Calculated properties

When ScInAl2N4 (R-3m) is calculated with r2SCAN+D3(BJ), the formation energy from the elements is -1.21 eV atom⁻¹.
We ran PBEsol+DMFT on the point defect v<sub>Se</sub><sup>0</sup> in Cr<sub>2</sub>S<sub>3</sub>Se (P3m1, trigonal) (24-atom simulation cell) and found that its largest long-lived d-shell local moment in the paramagnetic state is 1.623 Bohr magnetons and its maximum equal-time d-shell moment is 2.440 Bohr magnetons.
We ran SG4 on the (110) facet of NbVMo<sub>3</sub> (Cmcm, orthorhombic) (thickness t = 8.5 Å) (remark: doubtful: it includes the strain energy of another functional's geometry) and found that its surface energy is 3.26 J/m².
When Pt4Cu3Al (C2/m) is calculated with EAM (force field) (remark: doubtful: it relaxed to a cell whose proportions differ from the given one's by over 8%; without LO-TO splitting), the highest phonon wavenumber at q = 0 (without LO–TO splitting) is 294 cm⁻¹.
When the (010) surface of Ca2YAu2AgIn3 (Amm2) (6.8 Å film) is calculated with MGGAC, the density of electronic states g(E) within roughly 0.2 eV on either side of the Fermi level is 0.687 states/eV per atom.
We ran r2SCAN+D3(BJ) on a neutral Zn vacancy in K2ZnTe2 (C2/c) (30-atom cell, from the pure elements) and found that its formation energy E<sub>f</sub> is 2.76 eV.
When the point defect Sc<sub>Zn</sub> in chalcopyrite zinc tin arsenide (with 10% scandium) is calculated with HSE06 (remark: doubtful: the k-mesh, or the interpolation on it, may be too coarse), the computed maximum bandgap in the neighbourhood of the Fermi energy is 0.806 eV and the computed electronic gap between occupied and empty levels is 0.000 eV. In experiments on undoped ZnSnAs2 (I-42d), the band gap is 0.7 eV.
When half-Heusler ScNiSb is calculated with r2SCAN, the computed smallest direct gap is 1.308 eV.
When a neutral Ga-on-Mg antisite in Mg2Ir2Ga (P4/mbm) (40-atom cell, from the pure elements) is calculated with HSE06 (remark: doubtful: it includes the strain energy of another functional's geometry), the formation energy E<sub>f</sub> is 0.42 eV.
When the point defect Br<sub>Se</sub> (site 1 of 2) in Zn<sub>3</sub>Se<sub>2</sub>Te (P3m1, trigonal) (sublattice concentration 1/8) is calculated with rSCAN, the computed maximum bandgap in the neighbourhood of the Fermi energy is 0.878 eV and the computed electronic gap between occupied and empty levels is 0.000 eV.
When the point defect Au<sub>Hg</sub> in HgZn<sub>2</sub>S<sub>2</sub>Se (P3m1, trigonal) (sublattice concentration 1/4) is calculated with PBEsol+D3(BJ) (remark: doubtful: it includes the strain energy of another functional's geometry), the ΔE<sub>sub</sub> is 1.10 eV.
When Y<sub>5</sub>Ir<sub>2</sub>O<sub>12</sub> (C2/m, monoclinic) is calculated with r2SCAN (remark: doubtful), the Voigt–Reuss–Hill shear modulus is 67.74 GPa, the VRH Young's modulus is 178.6 GPa, the Poisson's ratio (Voigt–Reuss–Hill average) is 0.319, the v<sub>L</sub> (polycrystal) is 6.143 km s⁻¹, the isotropic aggregate V<sub>S</sub> is 3.170 km s⁻¹ and the Θ<sub>D</sub> (elastic) is 446.7 K.
We ran r2SCAN on the (11-20) surface of KZn4P3 (R-3m) (4.0 Å film) and found that its E<sub>vac</sub> − E<sub>VBM</sub> is 4.37 eV.
When Ca2N2S (C2/c) is calculated with HSE06 (remark: doubtful), the computed smallest direct gap is 0.722 eV.
When the point defect v<sub>S</sub><sup>0</sup> (site 1 of 3) in a sheet of PtNb<sub>2</sub>S<sub>6</sub> (27-atom simulation cell) is calculated with HSE03, the density of electronic states g(E) within roughly 0.4 eV on either side of the Fermi level is 0.200 states/eV per atom.
When the point defect Al<sub>Ir</sub> in A15 Cr<sub>3</sub>Ir (sublattice concentration 1/8) is calculated with r2SCAN, the cell parameter a is 4.606 Å, the ⟨d<sub>NN</sub>⟩ (dopant site, 12-fold coordination) is 2.553 Å and the change in average atomic volume is -0.335 %.
We ran PET-OMat-S (machine-learned potential) on La<sub>2</sub>Y<sub>4</sub>Li<sub>5</sub>Ag (I4/mmm, tetragonal) and found that its isotropic aggregate V<sub>S</sub> is 1.850 km s⁻¹ and its Θ<sub>D</sub> (elastic) is 206.7 K.
When VMo<sub>4</sub> (R-3m, rhombohedral) is calculated with PBEsol (remark: without LO-TO splitting), the highest phonon wavenumber at q = 0 (without LO–TO splitting) is 272 cm⁻¹.
When WPd5Pt3 (Imm2) is calculated with PBEsol, the volume is 14.7 Å3/atom.
When the point defect P<sub>N</sub> (next to 2 Al, 3 In and 1 Sc) in Sc<sub>2</sub>In<sub>3</sub>AlN<sub>6</sub> (P2/m, monoclinic) (sublattice concentration 1/12) is calculated with SevenNet-l3i5 (machine-learned potential), the ΔE<sub>sub</sub> is 1.33 eV.
When K<sub>2</sub>TeI<sub>4</sub> (I4/mmm, tetragonal) is calculated with PBEsol, the hole conductivity effective mass (directional harmonic mean) is 2.385 m0, the Voigt–Reuss–Hill shear modulus is 4.79 GPa, the VRH Young's modulus is 12.29 GPa, the elastic constant C<sub>11</sub> is 25.90 GPa, the elastic constant C<sub>12</sub> is 5.72 GPa and the elastic constant C<sub>13</sub> is 2.88 GPa.
We ran PBEsol on YAlN2 (Pna21) (remark: without LO-TO splitting) and found that its highest phonon wavenumber at q = 0 (without LO–TO splitting) is 729 cm⁻¹.
We ran r2SCAN on CrNi<sub>3</sub>S<sub>4</sub> (P-43m, cubic) and found that its density of electronic states g(E) within roughly 0.4 eV on either side of the Fermi level is 0.584 states/eV per atom, its spin polarization near E<sub>F</sub> is -43.75 % and its largest local spin magnetic moment μ<sub>spin</sub> is 0.537 Bohr magnetons.
We ran HSE06 on the (101) surface of ScMo2Al4 (I4/mmm) (12.3 Å film) and found that its computed energy gap is 0.00 eV.